Calculated properties

formula	symmetry	system	theory	remark	formation energy [eV/atom]
MgPd5Al4	P4/mmm	-	rev-vdW-DF2	doubtful: it includes the strain energy of another functional's geometry	-0.84
NbSi₂C₃	Imm2, no. 44	-	PBEsol	-	0.10
LaTiPt₂Zn	I-4m2, no. 119	-	PBEsol	-	-0.82
ordered In₀.₅Al₀.₅P₀.₂₅As₀.₇₅	Cmm2, no. 35	-	HSE06	-	-0.50
MoIr3	P63/mmc	-	PET-OMAD-S (machine-learned potential)	-	-0.34
NbNiSi	Pnma, no. 62	-	PBEsol	-	-0.80
Mg3V2O8	R-3m	-	LDA	doubtful: it includes the strain energy of another functional's geometry	-2.90
Sn2BiSbSe5	Cm	-	rVV10	doubtful: it includes the strain energy of another functional's geometry	-0.33
Sr₅O₄	I4/m, no. 87	-	HSE06	doubtful: it includes the strain energy of another functional's geometry	-2.36
NbMo₂Se₄Te₂	Cm, no. 8	freestanding sheet, 1L	N12	doubtful: it includes the strain energy of another functional's geometry	-0.65
Ba₂CaMgCd₂P₂As₂	Cm, no. 8	-	LDA	doubtful: it includes the strain energy of another functional's geometry	-0.86
Hf₃N	P6₃22, no. 182	-	LDA	doubtful: it includes the strain energy of another functional's geometry	-1.14